Calculated properties

ScTaGa2As2 (F222) (+1.5% biaxial strain in the (100) plane) was studied in PBEsol, where its volume equals 17.0 Å³ per atom. Within EAM (force field), TiCu (P-6m2) (-2.4% biaxial strain in the (0001) plane, other dimensions held) (remark: doubtful: it relaxed to a cell whose proportions differ from the given one's by over 8%) is found to have an energy relative to the unstrained cell of 13.39 meV/atom and a mean in-plane stress, positive in tension of -6.271 GPa. AuCd3 (Pm-3m) was studied in LDA, where its density of states within about 0.2 eV of the Fermi level equals 0.293 states/eV per atom. Within WC, MnHg2Sn2 (Fmmm, no. 69) is found to have a density of states within about 0.2 eV of the Fermi level of 0.370 states/eV per atom, a spin polarisation near the Fermi level of 51.15 % and a largest spin moment on one atom of 1.110 μB. A sheet of Sb4SSe5 was studied in HSE06@PBE, where its calculated smallest direct gap equals 1.196 eV. MnCl2 (P-3m1) was studied in rev-vdW-DF2 (remark: not the ground state), where its largest spin moment on one atom equals 4.435 μB and its energy relative to the R-3m structure equals -0.53 meV/atom. SnSi5 (Imm2) was studied in MACE-MPA-0 (machine-learned potential), where its elastic Debye temperature equals 412.9 K. hexagonal WO3 (P6/mmm, no. 191) (+1.6% uniaxial strain along [0001], other dimensions held) was studied in PBEsol, where its mean distance to the nearest neighbour equals 1.913 Å, its shortest distance from W to its first shell of neighbours equals 1.906 Å and its longest distance from W to its first shell of neighbours equals 1.935 Å. Within HSE06@PBE, Mg2Zn4SSe5 (P3m1, no. 156) (+1.6% biaxial strain in the (0001) plane, other dimensions held) is found to have a calculated smallest direct gap of 2.363 eV. A 2D sheet of TiSe2 was studied in HSEsol (remark: doubtful: this k-mesh is coarse for a metal), where its work function equals 5.24 eV. Within PBEsol, Al3PAs2 (P3m1, no. 156) (+0.5% biaxial strain in the (0001) plane) is found to have a lattice constant a of 3.986 Å, a lattice constant c of 9.692 Å, a density of 3.259 g/cm³, a mean distance to the nearest neighbour of 2.418 Å, a shortest distance from P to its first shell of neighbours of 2.373 Å and a longest distance from P to its first shell of neighbours of 2.415 Å. SrBeTiPb2 (P4/nmm) (-0.75% biaxial strain in the (001) plane) was studied in PBE (remark: doubtful), where its lattice constant a equals 4.582 Å, its lattice constant c equals 11.68 Å, its shortest distance from Pb to its first shell of neighbours equals 2.566 Å and its strain normal to the (001) plane equals 0.639 %. Mg6S4TeSe (R3, no. 146) was studied in PBEsol, where its hole mass (harmonic mean over directions) equals 0.733 m_e. Within PBE+D3(BJ), CdSbSe3 (C2/m, no. 12) is found to have an energy of formation of -0.18 eV per atom. Within MACE-MPA-0 (machine-learned potential), Ga7AlSb3As5 (Cm) (remark: without LO-TO splitting) is found to have a top optical phonon of 313 cm⁻¹. Within PBE, high-temperature cubic Ni3Sn is found to have a density of states within about 0.2 eV of the Fermi level of 0.731 states/eV per atom and a mean Fermi velocity of 4.536 10⁵ m/s.